Compound & Space group & Method & Remark & Enthalpy of formation [eV atom⁻¹] \\
\hline
gold aluminum oxide (AuAlO$_{2}$) & I$\bar{4}$2d & LDA & - & -1.89 \\
Y-Co-Ni-Ga compound YCo$_{2}$NiGa$_{4}$ & R$\bar{3}$m & LDA & doubtful: it includes the strain energy of another functional's geometry & -0.43 \\
Co-Cu compound Co$_{2}$Cu$_{7}$ & P$\bar{3}$1m & SevenNet-l3i5 (machine-learned potential) & - & 0.06 \\
CdZnO2 & I-42d & MACE-MPA-0 (machine-learned potential) & - & -1.35 \\
nickel nitride (Ni$_{4}$N$_{3}$) & I4/mmm & SevenNet-l3i5 (machine-learned potential) & - & 0.39 \\
platinum vanadium nickel germanide (Pt$_{2}$VNiGe$_{2}$) & P$\bar{4}$m2 & vdW-DF-C09 & doubtful: it includes the strain energy of another functional's geometry & -0.21 \\
Y3Ni4Pb4 & Immm & OFR2 & doubtful: it includes the strain energy of another functional's geometry & -0.34 \\
As$_{2}$SeTe$_{2}$ & R$\bar{3}$m & optB88-vdW & - & -0.09 \\
SrAg$_{4}$CS & P$\bar{6}$m2 & PBEsol & - & 0.50 \\
Ag2NiPbO4 & P2/m & LDA & not the ground state; doubtful: it includes the strain energy of another functional's geometry & -0.78 \\
SnTi$_{2}$Si$_{3}$C$_{6}$ & P1 & PBEsol & - & 0.42 \\
calcium scandium gold sulfide (Ca$_{2}$ScAuS$_{6}$) & Fm$\bar{3}$m & HSE06 & doubtful: it includes the strain energy of another functional's geometry & -0.81 \\
magnesium nickel oxide (Mg$_{2}$NiO$_{3}$) & P$\bar{3}$m1 & RPA@r²SCAN & doubtful: it includes the strain energy of another functional's geometry & -2.42 \\
Ta-Co-Al compound Ta$_{2}$CoAl$_{3}$ & P6$_{3}$/mmc & MACE-MPA-0 (machine-learned potential) & - & -0.43 \\
barium iron lead sulfide Ba2FePbS6 & P4/mmm & HSE06 & doubtful: it includes the strain energy of another functional's geometry & -0.85 \\
Ga$_{2}$CuPSe$_{2}$ & I$\bar{4}$m2 & PBEsol & - & -0.43 \\
Cd$_{2}$HgSSe$_{2}$ & Imm2 & PBEsol & - & -0.45 \\
gallium aluminum antimonide (Ga$_{4}$AlSb$_{5}$) & Cm & PET-MAD-S 1.6 (machine-learned potential) & - & -0.24 \\
manganese vanadium oxide (MnVO$_{4}$) & Pmc2$_{1}$ & PBEsol & - & -2.06 \\
barium silver aluminum selenide (BaAg$_{2}$AlSe$_{4}$) & I$\bar{4}$2m & MS0 & - & -0.94 \\
Ta3SnGe5 & C2 & PBEsol & - & -0.23 \\
strontium titanium bismuth sulfide (Sr$_{2}$TiBiS$_{6}$) & R$\bar{3}$ & AM05 & doubtful: it includes the strain energy of another functional's geometry & -1.25 \\
Ag4HF3 & Pm-3m & LDA & doubtful: it includes the strain energy of another functional's geometry & -0.55 \\
Ga3Al5N7P & P3m1 & PBEsol & - & -0.94 \\